First-principles data

| compound | space group | case | functional | remark | defect formation energy [eV] |
|---|---|---|---|---|---|
| CdZn2Se3 | - | neutral Zn-on-Cd antisite in a sheet, 36-atom cell, from the pure elements | DFT-LDA | doubtful: it includes the strain energy of another functional's geometry | -0.34 |
| Y3MoC3 | Cmcm, No. 63 | neutral missing C atom (VC) (site 2 of 2), 28 atoms per supercell, pure elements as reference | r2SCAN+SOC | doubtful: it includes the strain energy of another functional's geometry | 1.77 |
| AlBNP | R3m | neutral B vacancy, 64-atom cell, from the pure elements | rVV10 | - | 3.15 |
| ordered WGe0.5Si1.5 | P2_1/m, No. 11 | neutral missing W atom (VW) (next to 2 Ge and 8 Si), 24 atoms per supercell, pure elements as reference | TM | doubtful: it includes the strain energy of another functional's geometry | 3.24 |